Simulation summary

DFT (r2SCAN) gives a neutral Au antisite on the Pd site (Au_{Pd}) (site 1 of 6) in tetragonal Pd₁₅AuIn₄ (space group P4/mmm) (40-atom simulation cell) a density of states within about 0.4 eV of the Fermi level of 0.711 states/eV per atom.
DFT (r2SCAN) predicts that ScRu2Ga2 (space group P4/mbm) has a density of states within about 0.4 eV of the Fermi level of 0.373 states/eV per atom.
DFT (LDA) gives a neutral Ag vacancy in Mg5AgIn4 (space group P4/mmm) (40-atom cell) (remark: doubtful) a density of states within about 0.4 eV of the Fermi level of 0.350 states/eV per atom.
DFT (PBEsol) predicts that substitutional Sb on the Si site (Sb_{Si}) in orthorhombic Pd₅Si (space group Cmcm) (1-in-6 replacement) has a density of states within about 0.4 eV of the Fermi level of 0.731 states/eV per atom.
OFR2 predicts that a neutral Ru-on-Pd antisite in RuPdSi4 (space group R-3m) (24-atom cell) has a density of states within about 0.4 eV of the Fermi level of 0.464 states/eV per atom.
DFT (PBEsol) gives Mg2BiN (space group R-3m) a density of states within about 0.4 eV of the Fermi level of 0.138 states/eV per atom.
DFT (PBEsol) gives Li substituting for V (site 1 of 3) in V5S8 (space group C2/m) (1 in 10) (remark: doubtful: the moment doesn't fit the electron count, so bands are partly filled on this k-mesh) a density of states within about 0.4 eV of the Fermi level of 0.655 states/eV per atom, a spin polarisation near the Fermi level of 6.59 %, a net spin moment of the cell of 0.880 μB and a largest spin moment on one atom of 1.371 μB.
HISS predicts that Ca2CoSn8 (space group P4/mmm) has a density of states within about 0.4 eV of the Fermi level of 0.331 states/eV per atom.
rSCAN predicts that the neutral N interstitial (Nᵢ) in hexagonal VB₂ (24-atom simulation cell) has a density of states within about 0.4 eV of the Fermi level of 0.378 states/eV per atom.
DFT (PBEsol) gives O substituting for N in VTi3C3N (space group R3m) (1 in 4) a density of states within about 0.4 eV of the Fermi level of 0.363 states/eV per atom.
r²SCAN+SOC predicts that substitutional Ti on the Hf site (Ti_{Hf}) in monoclinic HfNbNiGe₂ (space group C2/m) (1-in-6 replacement) has a density of states within about 0.4 eV of the Fermi level of 0.490 states/eV per atom.
r²SCAN-L predicts that monoclinic Mg₃Ir₂Cu (space group C2/m) has a density of states within about 0.4 eV of the Fermi level of 0.286 states/eV per atom.
DFT (LDA) gives a neutral In-site vacancy (V_{In}) (site 2 of 3) in rhombohedral In₄Bi₃ (space group R-3) (28-atom simulation cell) a density of states within about 0.4 eV of the Fermi level of 0.427 states/eV per atom.
DFT (r2SCAN) predicts that MgSc2B6 (space group P6/mmm) has a density of states within about 0.4 eV of the Fermi level of 0.209 states/eV per atom, a shear modulus (Hill average) of 183.4 GPa, a Young's modulus (Hill average) of 411.7 GPa, an elastic constant C11 of 496.7 GPa, an elastic constant C12 of 53.39 GPa and an elastic constant C13 of 40.86 GPa.
hybrid DFT (HSE06) predicts that a neutral Pt-on-Ir antisite in Ir2Co2PtAl5 (space group C2/m) (30-atom cell) has a density of states within about 0.4 eV of the Fermi level of 0.215 states/eV per atom.
WC predicts that hexagonal La₁₀Sn₃Sb₃ (space group P-62m) has a density of states within about 0.4 eV of the Fermi level of 1.068 states/eV per atom.
optB88-vdW predicts that TiPdSi2 (space group P4/mmm) has a density of states within about 0.4 eV of the Fermi level of 0.520 states/eV per atom.
hybrid DFT (HSE06) predicts that hexagonal Nb₄AlC₂P (space group P-6m2) (remark: doubtful: the cell isn't fully relaxed) has a density of states within about 0.4 eV of the Fermi level of 0.306 states/eV per atom.
optB86b-vdW gives substitutional Sn on the Te site (Sn_{Te}) in 1T-NbTe₂ (with 25% tin) a density of states within about 0.4 eV of the Fermi level of 0.605 states/eV per atom.
optPBE-vdW gives a neutral Fe vacancy in GdFe2B2 (space group I4/mmm) (25-atom cell) a density of states within about 0.4 eV of the Fermi level of 0.814 states/eV per atom, a spin polarisation near the Fermi level of -18.95 %, a net spin moment of the cell of 37.64 μB and a largest spin moment on one atom of 6.780 μB.
hybrid DFT (HSE06) predicts that BaPt2 (space group Fd-3m) has a density of states within about 0.4 eV of the Fermi level of 0.332 states/eV per atom.
hybrid DFT (HSE06) gives a neutral Se vacancy (3-fold site) in Cr4GeSe8 (space group F-43m) (26-atom cell) a density of states within about 0.4 eV of the Fermi level of 0.106 states/eV per atom, a spin polarisation near the Fermi level of 30.26 %, a net spin moment of the cell of 24.89 μB and a largest spin moment on one atom of 3.406 μB.
r²SCAN+D3(BJ) gives Hf substituting for Nb in Ti4NbAl11 (space group P4mm) (1 in 4) a density of states within about 0.4 eV of the Fermi level of 0.397 states/eV per atom.
OFR2 predicts that a neutral Se antisite on the Bi site (Se_{Bi}) in cubic NiBiSe (space group P2₁3) (24-atom simulation cell) has a density of states within about 0.4 eV of the Fermi level of 0.546 states/eV per atom.